Simulation summary

* Mg₃In₂Ge₃Te₉ in P3m1: r2SCAN+rVV10 ρ_calc 5.41 g/cc, cohesive energy (E_coh) 3.05 eV/atom, density of states at the Fermi energy 0.273 per eV per atom
* Si₂As₂H₇ in P-1: DD-RSH-CAM with spin-orbit coupling calculated E_g^dir − E_g (DD-RSH-CAM) 0.32 eV
* Ge₁₇Se₂ in R-3m: r2SCAN+rVV10 area-weighted mean surface energy from the Wulff construction 0.42 J/m², percentage area of the main crystallographic form in the equilibrium habit 74 %, flatness of the equilibrium crystal shape 5.17, crystal elongation from the Wulff construction 1, sphericity Ψ of the equilibrium particle shape 0.61, E_f of a 5 nm nanoparticle 0.100 eV/atom
* Na₂MgSnSe₄ in I-42m: r2SCAN+rVV10 compression modulus 30 GPa
* YRu2Si2 in I4/mmm: DFT (r2SCAN) area-weighted mean surface energy from the Wulff construction 2.00 J/m², flatness of the equilibrium crystal shape 1.47, crystal elongation from the Wulff construction 1, sphericity Ψ of the equilibrium particle shape 0.93, E_f of a 5 nm nanoparticle -0.704 eV/atom
* Ta₃Mo₁₈Tc₄S₄₇ in P3: hybrid DFT (HSE06) calculated E_gap 0.94 eV
* CuTi2N3 in R-3m: DFT (r2SCAN) V/N 10.8 A^3/atom
* Sr₃BSbN₂ in Pm-3m, (211) surface: r2SCAN+rVV10 specific surface energy 1.45 J/m²
* CsRb₃Lu₄O₈ in R-3m: r2SCAN+U, at the ground state's structure estimated energy separation from the Ce³⁺ 5d state to the conduction band minimum 0.03 eV
* BaInGe4N7 in P63mc: DFT (r2SCAN) optical dielectric constant calculated with r2SCAN 5.65
* Rh₂ZnIn in Fm-3m, (211) surface: r2SCAN+rVV10 work function φ 4.58 eV
* Cu₄Be in I4/mmm, (001) surface, slab: large: the study of adsorption in BEEF-vdW (on RPBE's structures) BEEF-vdW ensemble spread of the Cl* binding energy 0.19 eV, Bayesian error estimate for the OH adsorption energy (BEEF-vdW) 0.23 eV, BEEF-vdW ensemble uncertainty in the adsorption energy difference between Cl and OH 0.13 eV
* TiCuGe in I4/mmm: DFT (r2SCAN) modulus of elasticity in shear 73 GPa, elastic modulus 189 GPa
* CsLa2CuSe4 in Cmcm: r2SCAN+rVV10 compression modulus 46 GPa
* TiNb₅Ge₆Sb₅Te in P4mm: DFT (r2SCAN) formation energy -0.40 eV/atom
* AgMg₂GaTe₄ in I-42m: r2SCAN+rVV10 calculated lowest direct bandgap 1.74 eV
* BaTaN2 in P4/nmm: r2SCAN+rVV10 V/N 16.9 A^3/atom
* Cr3SnC6SbTe2 in P21/m: DFT (r2SCAN) V/N 18.7 A^3/atom
* LiMg₂Pd₂ in I4/mmm: DFT (r2SCAN) total magnetic moment per atom 0.00 μB/atom
* BiGa(BO₃)₂ in R-3c: DFT (r2SCAN) modulus of elasticity in shear 53 GPa, elastic modulus 143 GPa
* Ge₅O₈ in P2₁/c: DFT (r2SCAN) total magnetic moment per atom 0.00 μB/atom
* BaGe in Cmcm, (010) surface: DFT (r2SCAN) specific surface energy 0.29 J/m²
* SrCaCdF6 in P-6: DFT (r2SCAN) total magnetic moment per atom 0.00 μB/atom
* BiO(NO3) in P-1: optB86b-vdW total magnetic moment per atom 0.00 μB/atom
* Fe₄RhPt₄B in P1: DFT (r2SCAN) total magnetic moment per atom 1.37 μB/atom
* Y₂Mg₇Sn in P4/mmm: DFT (r2SCAN) ρ_calc 3.16 g/cc, energy above the lowest-energy combination of other phases 103 meV/atom, cohesive energy (E_coh) 2.49 eV/atom, density of states at the Fermi energy 0.59 per eV per atom
* Pb₃Ru₃O₁₀ in I4₁/amd: DFT (r2SCAN) ρ_calc 8.75 g/cc, energy above the lowest-energy combination of other phases -7 meV/atom, cohesive energy (E_coh) 4.74 eV/atom, density of states at the Fermi energy 0.28 per eV per atom
* ZnRe₂N₄ in Pnnm: DFT (r2SCAN) ρ_calc 10.82 g/cc, energy above the lowest-energy combination of other phases -81 meV/atom, cohesive energy (E_coh) 5.28 eV/atom
* InO(OH) in Pmn2₁, (010) surface: DFT (r2SCAN) specific surface energy 0.86 J/m²
* Co₅Pt₄Ga₃ in C2/m: DFT (r2SCAN) modulus of elasticity in shear 72 GPa, elastic modulus 193 GPa
* CsAgCdS2 in Cccm, (010) surface: r2SCAN+rVV10 IP 3.07 eV
* NbV₂O₆ in P4₂/mnm, (100) surface: DFT (r2SCAN) specific surface energy 1.04 J/m²